Simulation summary

At the r2SCAN meta-GGA level, Ga2 Ge1 N4 Zn1 (I4̄) shows a formation energy from the elements of -0.48 eV/atom.

According to r2SCAN meta-GGA, Ba1 Cd2 Li1 Mg1 Sb4 Y1 (P2₁/m) has a formation energy from the elements of -0.82 eV/atom.

According to DFT (PBEsol), Al1 Mg3 Rh4 (Im3̄m) has a formation energy from the elements of -0.59 eV/atom.

According to r2SCAN+rVV10, Cd1 S1 Se1 Zn1 (P3m1) has a formation energy from the elements of -0.81 eV/atom.

According to vdW-DF3-opt2, 3R-NbS₂ (R3m) has a formation energy from the elements of -1.14 eV/atom. Experiment gives NbS2 (phase not stated) a formation enthalpy of -356 kJ/mol (298.15 K).

According to r2SCAN meta-GGA, Ag2AuGe2Si3P6 (Cm) has a formation energy from the elements of -0.03 eV/atom.

According to r2SCAN meta-GGA, Cu4 Ge4 Mg2 Pm1 (I4/mmm) has a formation energy from the elements of -0.38 eV/atom.

At the PBE0 level, Cs1 Er1 O2 (I4̄2d) shows a formation energy from the elements of -2.73 eV/atom.

According to r2SCAN meta-GGA, Au2 Ba1 (P6/mmm) has a formation energy from the elements of -0.82 eV/atom.

According to HSE06 hybrid DFT, Cu4TiS4 (I-42m) has a formation energy from the elements of -0.76 eV/atom.

At the optB86b-vdW level, TaSe3 (P21/m) shows a formation energy from the elements of -0.65 eV/atom.

According to r2SCAN meta-GGA, Ir2 Pt1 Si1 Ti12 (Fm3̄) has a formation energy from the elements of -0.60 eV/atom.

At the HSE06 hybrid DFT level, Bi2 O13 Pb2 Ti4 (Imm2) shows a formation energy from the elements of -2.27 eV/atom.

According to HSE06 hybrid DFT, B2 Ge1 O5 (P1) has a formation energy from the elements of -2.14 eV/atom.

At the r2SCAN+rVV10 level, Al1 Sb2 Ta5 (I4/mcm) shows a formation energy from the elements of -0.20 eV/atom.

At the r2SCAN meta-GGA level, B3 Be1 Zr2 (P6̄m2) shows a formation energy from the elements of -0.83 eV/atom.

According to r2SCAN+U, Ca1 Cr1 O4 (I4₁/amd) has a formation energy from the elements of -2.46 eV/atom. As measured, it has a formation enthalpy of -1379 kJ/mol (tetragonal).

At the r2SCAN+rVV10 level, Al1 Bi1 Te1 Zn1 (P3m1) shows a formation energy from the elements of -0.23 eV/atom.

According to r2SCANh, K7NaNb8O16F16 (P1) has a formation energy from the elements of -3.15 eV/atom.

According to r2SCAN meta-GGA, Cu1 Gd1 O2 (R3̄m) has a formation energy from the elements of -2.50 eV/atom.

At the r2SCAN+rVV10 level, Rb2SnTe4 (C2/m) shows a formation energy from the elements of -0.67 eV/atom.

According to r2SCAN meta-GGA, Mg1 N6 Ti5 (C2/m) has a formation energy from the elements of -1.84 eV/atom.

According to r2SCAN meta-GGA, B12 Ta3 W2 (P6/mmm) has a formation energy from the elements of -0.52 eV/atom.

At the HSE06 hybrid DFT level, O9 Ta2 Ti2 (C2/m) shows a formation energy from the elements of -3.05 eV/atom.